ordered Al0.25In0.75OCl [Fmm2] by SevenNet-0+D3(BJ) (machine-learned potential) => cell volume per atom 18.8 Å3/atom
TiSnO4 [I-4m2] by rigid-ion Morse (force field) => cell volume per atom 12.3 Å3/atom
theta-Al2O3 [C2/m], -1.5% uniaxial strain along [010], other dimensions held by r²SCAN+rVV10 => calculated E_gap 5.67 eV; vs measured: unstrained Al2O3 (θ, C2/m): band gap 7.4 eV
BaAlAu2Zn [I-4m2] by HSE12s+SOC => N(E) within ~0.2 eV of EF 0.410 states/eV per atom
ordered MgSn0.75Ge0.25Sb2 [P1] by PBEsol => hole effective mass (harmonic mean over directions) 0.116 m₀, Hill-averaged shear modulus GH 15.76 GPa, Hill-averaged Young's modulus 41.76 GPa, Poisson's ratio νH in the Hill approximation 0.325, polycrystalline longitudinal sound velocity 3.616 km/s
Fe5W3 [R32] by AM05 => magnetization M 0.92 μB per atom
Mg4RhPd2Au [R-3m], -1% uniaxial strain along [0001] by PET-MAD-S 1.6 (machine-learned potential) => lowest optical-branch frequency at the BZ center (negative for an imaginary mode) 75.19 cm^-1
Cu3AuSb8 [C2/m] by r2SCAN => D_calc 7.870 g/cc, average nearest-neighbor distance 2.654 Å, lattice parameter a 10.65 Å, lattice parameter b 8.228 Å, unit-cell parameter c 8.426 Å, ∠(a, c) of the conventional cell 128.9 deg